First-principles data

With HSE06, we obtain for orthorhombic Cu₂Ag (Cmcm, no. 63) (shear strain of +4.5% between the [100] and [010] directions) a computed energy band gap of 0.00 eV.
With PBEsol+SOC, we obtain for triclinic C₁₄H₁₆Cu₂N₈S₄ (P-1, no. 2) (pressurized to 0.5 GPa) a net magnetic moment μ of 0.05 Bohr magnetons per atom.